Calculated properties

r²SCAN+D3(BJ) gives scandium at the titanium position in TiSe2O6 (R3, rhombohedral) (1 in 4) (remark: doubtful) a lattice constant c of 18.09 Å. HSE gives cobalt at the ruthenium position (next to 2 Mo, 5 Ru, 2 Ta and 4 W) in Ta2W2MoRu5 (P2/m, monoclinic) (1 in 15) an average DOS within approximately ±0.4 eV of the Fermi level of 0.353 states/eV per atom.